Calculated properties

[HSE06 ΔSCF on r²SCAN+rVV10 geometries] InGaZnO4 (amorphous, bare surface), Cl atom (bonded to Ta, and to Ga of the surface) of intact adsorbed TaCl5, surface coverage 0.86 nm⁻² (remark: not checked against measurements; one small patch, and a learned potential made the glass; partly dissociated, with a bond stretched by over 18%; a bond of the surface opens): core-level Cl 2p3/2 binding-energy shift relative to Cl bonded to Ta in gaseous TaCl5, a mean over 5 such atoms = -0.48 eV
[PBEsol ΔSCF on r²SCAN+rVV10 geometries] uncovered (0001) face of cobalt, Cl atom (in ClMoO2; bonded to Mo) of the adsorbed product of the step MoO2Cl2 → MoO2Cl* + Cl*, surface coverage 1.19 nm⁻² (remark: not checked against measurements; the product may have lower forms): Cl 2p3/2 binding energy shift relative to Cl bonded to Mo in gas-phase MoO2Cl2 (work function of the adsorbate-free surface added) = -2.95 eV
[r²SCAN ΔSCF on r²SCAN+rVV10 geometries] clean (111) facet of bixbyite-structured In2O3, Cl atom (in Cl3Si; bonded to Si; Cl-Si 2.01 Å; one of 2 alike) of reacted SiCl4 (split into Cl3Si (on O) and Cl (on In)), surface coverage 0.56 nm⁻² (remark: not checked against measurements; other products may be lower): Cl 2p3/2 core-level shift (CLS) from the line of Cl bound to Si in gas-phase SiCl4 = -1.00 eV, initial-state term of ΔEB(Cl 2p3/2) relative to Cl attached to Si in SiCl4 gas = -0.03 eV, final-state term of ΔBE(Cl 2p3/2) vs. gas-phase SiCl4 (reference Cl bonded to Si) = -0.97 eV
[PBEsol ΔSCF on r²SCAN+rVV10 geometries] clean TiN(100), Cl atom (in Cl3Si; bonded to Si, and to Ti of the surface; one of 2 alike) of the adsorbed product of the step SiCl3* → SiCl2* + Cl* (earlier: Si2Cl6 dissociates at its bond to SiCl3; SiCl3 = trichlorosilyl), surface coverage 0.86 nm⁻² (remark: not checked against measurements; the program warned about the relaxation's electronic state; the product may have lower forms): Cl 2p3/2 binding energy shift relative to Cl bonded to Si in gas-phase Si2Cl6 (work function of the adsorbate-free surface added) = -3.84 eV
[r²SCAN ΔSCF on r²SCAN+rVV10 geometries] fluorinated monoclinic HfO2(-111), with 18.3 F per nm², Cl atom (bonded to Ti, and to Hf of the surface) of intact adsorbed TiCl4, coverage 0.76 per nm² (remark: not checked against measurements; the surface is metastable, as it has a lower form; partly dissociated, with a bond stretched by over 18%; a bond of the surface opens): Cl 2p3/2 core-level shift (CLS) from the line of Cl bound to Ti in gas-phase TiCl4 = -0.65 eV, initial-state term of ΔEB(Cl 2p3/2) relative to Cl attached to Ti in TiCl4 gas = 0.35 eV, final-state term of ΔBE(Cl 2p3/2) vs. gas-phase TiCl4 (reference Cl bonded to Ti) = -1.00 eV
[r²SCAN ΔSCF on r²SCAN+rVV10 geometries] β-Si3N4(0001) surface with 6.0 OH and 6.0 NH groups per nm², Cl atom (bonded to Al; accepting an H bond from N, accepting 2 H bonds from O) of intact adsorbed AlMe2Cl, surface coverage 0.67 nm⁻² (remark: not checked against measurements; the surface is metastable, as it has a lower form; a bond of the surface opens): Cl 2p3/2 core-level shift vs. gas-phase dimethylaluminum chloride (Cl bonded to Al) = -1.53 eV, initial-state part of the Cl 2p3/2 shift (relative to Cl bonded to Al in gaseous AlMe2Cl) = -0.32 eV, final-state (screening) part of the Cl 2p3/2 shift (relative to Cl bonded to Al in gaseous AlMe2Cl) = -1.21 eV
[RPBE ΔSCF on r²SCAN+rVV10 geometries] Ir(111) with a quarter monolayer of O adsorbed at fcc hollows in a (2×2) pattern, Cl atom (bonded to Si) of intact adsorbed SiCl2, surface coverage 0.98 nm⁻² (remark: not checked against measurements; a bond of the surface opens): Cl 2p3/2 binding energy shift relative to Cl bonded to Si in gas-phase SiCl2 (work function of the adsorbate-free surface added) = -1.74 eV
[HSE06 ΔSCF on r²SCAN+rVV10 geometries] hydroxylated MgO(111) (13.1 bridging OH/nm²), Cl atom (no bond to the surface; accepting 3 H bonds from O; one of 2 alike) of reacted SiH2Cl2 (split into SiH2 (on O) and 2 × Cl (with no bond to the surface)), surface coverage 1.09 nm⁻² (remark: not checked against measurements; other products may be lower): Cl 2p3/2 core-level shift (CLS) from the line of Cl bound to Si in gas-phase SiH2Cl2 = -6.41 eV
[r²SCAN ΔSCF on r²SCAN+rVV10 geometries] bare wurtzite ZnO(10-10) surface, Cl atom (bonded to Mo) of intact adsorbed MoO2Cl2, surface coverage 0.75 nm⁻² (remark: not checked against measurements; partly dissociated, with a bond stretched by over 18%; at best metastable, as a reacted form is lower; less sure, as electrons probably drifted into a level that the hole pulls down): Cl 2p3/2 core-level shift (CLS) from the line of Cl bound to Mo in gas-phase MoO2Cl2 = -2.30 eV, final-state term of ΔBE(Cl 2p3/2) vs. gas-phase MoO2Cl2 (reference Cl bonded to Mo) = -1.38 eV
[RPBE ΔSCF on r²SCAN+rVV10 geometries] bare RuAl(110), Cl atom (in Cl3Nb; bonded to Nb; Cl-Nb 2.33 Å) of reacted NbCl5 (split into Cl3Nb (on Al and Ru) and 2 × Cl (on Al and Ru)), coverage 1.00 per nm² (remark: not checked against measurements; other products may be lower): ΔEB(Cl 2p3/2) + Φ(adsorbate-free surface), relative to the average over 5 Cl bonded to Nb in gaseous NbCl5 = -2.47 eV